Calculations on Cl atom loss from gas-phase RuOCl3⁻ to give RuOCl2⁻ with ωB97M-V//ωB97X-D3(BJ) (remark: not checked against measurements) yield an E_diss at 0 K of 3.13 eV.
With ωB97M-V//ωB97X-D3(BJ), we obtain for the gas-phase dissociation HfCl(NMe2)⁺ → HfCl + NMe2⁺ (remark: not checked against measurements; a ground state's spin is unsure; the ion is taken intact, though it has a lower isomer) an E_diss at 0 K of 6.21 eV.
With ωB97M-V//ωB97X-D3(BJ), we obtain for the gas-phase dissociation CHCl=CHCl⁻ (much stretched) → CHClCCl⁻ (as loosely held pieces) + H (parent molecule: (Z)-1,2-dichloroethylene) (remark: not checked against measurements) an E_diss at 0 K of 1.75 eV.
Calculations on the gas-phase dissociation GeMe2Cl2⁻ → GeMe2Cl⁻ + Cl with ωB97M-V//ωB97X-D3(BJ) (remark: not checked against measurements) yield an E_diss at 0 K of 2.88 eV.